| Formula | Space group | Case | Theory | Result |
|---|---|---|---|---|
| AlAu8 | I4/mmm | (101)-oriented surface, 14.4 Å film | PBEsol | density of states within about 0.2 eV of the Fermi energy 0.369 states/eV per atom |
| Ru5Pt4 | I4/mmm | (110) surface, 11.5 Å film | r2SCAN+SOC | density of states within about 0.2 eV of the Fermi energy 0.983 states/eV per atom |
| Bi3TeSe3 | P2_1/m | (010)-oriented surface, 6.1 Å film | HSE06 | density of states within about 0.2 eV of the Fermi energy 0.216 states/eV per atom |
| Ni2Co | - | (0001)-cut slab, about 12 Å thick ({111} on the underlying cubic axes) | BLYP | density of states within about 0.2 eV of the Fermi energy 1.307 states/eV per atom; spin polarisation near the Fermi level -76.28 %; largest atomic spin magnetic moment 1.699 μB |
| Cu3Ag | P4/nmm | (100)-oriented surface, 6.8 Å film | r²SCAN | density of states within about 0.2 eV of the Fermi energy 0.290 states/eV per atom |
| SnSbTe3 | P21/m | - | PBEsol | density of states within about 0.2 eV of the Fermi energy 0.473 states/eV per atom |
| ZnAgSc4 | P4/mmm | (101)-oriented surface, 9.4 Å film | r2SCAN+SOC | density of states within about 0.2 eV of the Fermi energy 1.462 states/eV per atom |
| Y2SiSe | R-3m | (11-20)-oriented surface, 12.1 Å film | LDA | density of states within about 0.2 eV of the Fermi energy 0.404 states/eV per atom |